| Formula | System | Functional | Remark | Result |
|---|---|---|---|---|
| the gas-phase oxygen transfer Co(CO)3 + N2O → CoO(CO)3 + N2 | - | transition-state theory with Eckart tunneling on ωB97M-V//ωB97X-D3(BJ) | this method missed its lab check on rates; spin-contaminated; needs a change of spin, so may be far slower | log10 of the high-pressure limiting rate coefficient in cm³ molecule⁻¹ s⁻¹ for the doublet channel at 100 °C -22.6; log10 of the high-pressure limiting rate coefficient in cm³ molecule⁻¹ s⁻¹ for the doublet channel at 200 °C -20.5; log10 of the high-pressure limiting rate coefficient in cm³ molecule⁻¹ s⁻¹ for the doublet channel at 300 °C -19.0; log10 of the high-pressure limiting rate coefficient in cm³ molecule⁻¹ s⁻¹ for the doublet channel at 400 °C -18.0 |
| vapor-phase SiH<sub>2</sub>Cl<sub>2</sub> addition to MoOCl<sub>4</sub> producing Mo(SiH<sub>2</sub>ClO)Cl<sub>5</sub> | - | transition-state theory with Eckart tunneling on ωB97M-V//ωB97X-D3(BJ) | not checked against measurements; may be far slower at low pressure | log10 k<sub>HPL</sub> at 100 °C (k in cm³/molecule/s) -32.0; log10 k<sub>HPL</sub> at 200 °C (k in cm³/molecule/s) -28.5; log10 k<sub>HPL</sub> at 300 °C (k in cm³/molecule/s) -26.1; log10 k<sub>HPL</sub> at 400 °C (k in cm³/molecule/s) -24.4 |
| gas-phase reaction CH3C(O)OH + SiF(OSiH3)3 → HF + Si(OSiH3)3(OC(O)(CH3)) | second reactant: a molecular model of a fluoride; surface modeled: silica | transition-state theory with Eckart tunneling on ωB97M-V//ωB97X-D3(BJ) | not checked against measurements | log10 k<sub>HPL</sub> at 100 °C (k in cm³/molecule/s) -23.1; log10 k<sub>HPL</sub> at 200 °C (k in cm³/molecule/s) -21.6; log10 k<sub>HPL</sub> at 300 °C (k in cm³/molecule/s) -20.6; log10 k<sub>HPL</sub> at 400 °C (k in cm³/molecule/s) -19.8 |
| gas-phase reaction Hf(MeCp)2(CH3)2 + SiH3NHSiH3 → Hf(N(SiH3)2)(MeCp)(CH3)2 + MeCpH | second reactant: a molecular model of an imide bridge; surface modeled: silicon nitride; MeCpH: 1-methylcyclopentadiene | transition-state theory with Eckart tunneling on ωB97M-V//ωB97X-D3(BJ) | not checked against measurements | log10 k<sub>HPL</sub> at 100 °C (k in cm³/molecule/s) -34.5; log10 k<sub>HPL</sub> at 200 °C (k in cm³/molecule/s) -30.8; log10 k<sub>HPL</sub> at 300 °C (k in cm³/molecule/s) -28.3; log10 k<sub>HPL</sub> at 400 °C (k in cm³/molecule/s) -26.4 |
| abstraction SiH<sub>2</sub>Cl<sub>2</sub>(g) + CH<sub>3</sub>(g) → SiH<sub>2</sub>Cl(g) + CH<sub>3</sub>Cl(g) | - | transition-state theory with Eckart tunneling on ωB97M-V//ωB97X-D3(BJ) | - | log10 k<sub>HPL</sub> at 100 °C (k in cm³/molecule/s) -31.6; log10 k<sub>HPL</sub> at 200 °C (k in cm³/molecule/s) -27.4; log10 k<sub>HPL</sub> at 300 °C (k in cm³/molecule/s) -24.7; log10 k<sub>HPL</sub> at 400 °C (k in cm³/molecule/s) -22.7 |
| the gas-phase ligand exchange Ru(acac)2(CO)2 + Si2H6 → RuH(acac)(CO)2 + CH3C(O)CHC(CH3)OSiH2SiH3 | acac: acetylacetonate | transition-state theory with Eckart tunneling on PBE0-D3(BJ)//ωB97X-D3(BJ) | not checked against measurements; part of the path wasn't followed, so the barrier may be higher | log10 k<sub>HPL</sub> at 100 °C (k in cm³/molecule/s) -29.0; log10 k<sub>HPL</sub> at 200 °C (k in cm³/molecule/s) -25.9; log10 k<sub>HPL</sub> at 300 °C (k in cm³/molecule/s) -23.9; log10 k<sub>HPL</sub> at 400 °C (k in cm³/molecule/s) -22.5 |
| gas-phase oxidative addition Pt(acac)2 + H2O → PtH(acac)2(OH) | acac: acetylacetonate | transition-state theory with Eckart tunneling on PBE0-D3(BJ)//ωB97X-D3(BJ) | the same calculation in ωB97M-V missed its lab check on rates; may be far slower at low pressure | log10 k<sub>HPL</sub> at 100 °C (k in cm³/molecule/s) -40.1; log10 k<sub>HPL</sub> at 200 °C (k in cm³/molecule/s) -34.4; log10 k<sub>HPL</sub> at 300 °C (k in cm³/molecule/s) -30.6; log10 k<sub>HPL</sub> at 400 °C (k in cm³/molecule/s) -27.9 |
| vapor-phase HCl addition to MoOF<sub>4</sub> producing Mo(OH)ClF<sub>4</sub> | - | transition-state theory with Eckart tunneling on PBE0-D3(BJ)//ωB97X-D3(BJ) | not checked against measurements; may be far slower at low pressure | log10 k<sub>HPL</sub> at 100 °C (k in cm³/molecule/s) -26.8; log10 k<sub>HPL</sub> at 200 °C (k in cm³/molecule/s) -23.9; log10 k<sub>HPL</sub> at 300 °C (k in cm³/molecule/s) -22.0; log10 k<sub>HPL</sub> at 400 °C (k in cm³/molecule/s) -20.7 |
| reaction ZrCl<sub>4</sub>(g) + SiH<sub>3</sub>N(CH<sub>3</sub>)<sub>2</sub>(g) → Zr(N(CH<sub>3</sub>)<sub>2</sub>)Cl<sub>3</sub>(g) + SiH<sub>3</sub>Cl(g) (ligand exchange) | - | transition-state theory with Eckart tunneling on r2SCAN-D4//ωB97X-D3(BJ) | not checked against measurements | log10 k<sub>HPL</sub> at 100 °C (k in cm³/molecule/s) -19.4; log10 k<sub>HPL</sub> at 200 °C (k in cm³/molecule/s) -18.6; log10 k<sub>HPL</sub> at 300 °C (k in cm³/molecule/s) -18.0; log10 k<sub>HPL</sub> at 400 °C (k in cm³/molecule/s) -17.5 |
| the gas-phase abstraction Rh(acac)(cod) + H → Rh(cyclo[CH2CH2CHCHCH2CHCHCH])(acac) + H2 | acac: acetylacetonate, cod: 1,5-cyclooctadiene | transition-state theory with Eckart tunneling on ωB97M-V//ωB97X-D3(BJ) | not checked against measurements | log10 k<sub>HPL</sub> at 100 °C (k in cm³/molecule/s) -12.9; log10 k<sub>HPL</sub> at 200 °C (k in cm³/molecule/s) -12.4; log10 k<sub>HPL</sub> at 300 °C (k in cm³/molecule/s) -12.1; log10 k<sub>HPL</sub> at 400 °C (k in cm³/molecule/s) -11.8 |
| gas-phase conversion of SiH<sub>2</sub>Cl<sub>2</sub> to SiHCl<sub>2</sub>OCHO via protonolysis by HCOOH with release of H<sub>2</sub> | - | transition-state theory with Eckart tunneling on ωB97M-V//ωB97X-D3(BJ) | this method missed its lab check on rates | log10 k<sub>HPL</sub> at 100 °C (k in cm³/molecule/s) -27.5; log10 k<sub>HPL</sub> at 200 °C (k in cm³/molecule/s) -24.9; log10 k<sub>HPL</sub> at 300 °C (k in cm³/molecule/s) -23.1; log10 k<sub>HPL</sub> at 400 °C (k in cm³/molecule/s) -21.8 |
| TiCl<sub>4</sub> + SiHCl<sub>3</sub> → Ti(SiCl<sub>3</sub>)Cl<sub>3</sub> + HCl (silylation, gas phase) | - | transition-state theory with Eckart tunneling on PBE0-D3(BJ)//ωB97X-D3(BJ) | not checked against measurements | log10 k<sub>HPL</sub> at 100 °C (k in cm³/molecule/s) -39.2; log10 k<sub>HPL</sub> at 200 °C (k in cm³/molecule/s) -33.9; log10 k<sub>HPL</sub> at 300 °C (k in cm³/molecule/s) -30.4; log10 k<sub>HPL</sub> at 400 °C (k in cm³/molecule/s) -27.9 |
| gas-phase reaction SiCl(CH3)3 + cyclo[OSiH2OSiH2OSiH2] → Si(CH3)3(OSiH2OSiH2OSiH2Cl) | second reactant: a molecular model of a siloxane ring of three Si; surface modeled: silica | transition-state theory with Eckart tunneling on ωB97M-V//ωB97X-D3(BJ) | not checked against measurements; part of the path wasn't followed, so the barrier may be higher | log10 k<sub>HPL</sub> at 100 °C (k in cm³/molecule/s) -35.2; log10 k<sub>HPL</sub> at 200 °C (k in cm³/molecule/s) -31.0; log10 k<sub>HPL</sub> at 300 °C (k in cm³/molecule/s) -28.2; log10 k<sub>HPL</sub> at 400 °C (k in cm³/molecule/s) -26.2 |
| gas-phase reaction Ru(C2H5)Cp(CO)2 + Si(OH)(NH2)3 → Ru(OSi(NH2)3)Cp(CO)2 + C2H6 | second reactant: a molecular model of a silanol on nitride; surface modeled: silicon nitride | transition-state theory with Eckart tunneling on PBE0-D3(BJ)//ωB97X-D3(BJ) | not checked against measurements | log10 k<sub>HPL</sub> at 100 °C (k in cm³/molecule/s) -42.6; log10 k<sub>HPL</sub> at 200 °C (k in cm³/molecule/s) -37.1; log10 k<sub>HPL</sub> at 300 °C (k in cm³/molecule/s) -33.5; log10 k<sub>HPL</sub> at 400 °C (k in cm³/molecule/s) -30.9 |
| the gas-phase ligand exchange MoOCl4 + Al(C2H5)3 → MoO(C2H5)Cl3 + Al(C2H5)2Cl | - | transition-state theory with Eckart tunneling on r2SCAN-D4//ωB97X-D3(BJ) | not checked against measurements; overstated, as the saddle lies below the reactants | log10 k<sub>HPL</sub> at 100 °C (k in cm³/molecule/s) -12.5; log10 k<sub>HPL</sub> at 200 °C (k in cm³/molecule/s) -13.2; log10 k<sub>HPL</sub> at 300 °C (k in cm³/molecule/s) -13.7; log10 k<sub>HPL</sub> at 400 °C (k in cm³/molecule/s) -14.0 |
| the gas-phase protolysis IrF6 + CH3OH → Ir(CH3O)F5 + HF | - | transition-state theory with Eckart tunneling on PW6B95-D3(BJ)//ωB97X-D3(BJ) | the same calculation in ωB97M-V missed its lab check on rates; strong spin-orbit coupling is left out | log10 k<sub>HPL</sub> at 100 °C (k in cm³/molecule/s) -24.5; log10 k<sub>HPL</sub> at 200 °C (k in cm³/molecule/s) -21.8; log10 k<sub>HPL</sub> at 300 °C (k in cm³/molecule/s) -20.0; log10 k<sub>HPL</sub> at 400 °C (k in cm³/molecule/s) -18.8 |